Calculations on HfZr4N (space group P-1) with PET-OMAD-S (machine-learned potential) yield a V/N of 19.2 Å3/atom.
With LDA, we obtain for CaPtN (space group P42/mmc) a density of electronic states g(E) within roughly 0.4 eV on either side of the Fermi level of 0.305 states/eV per atom.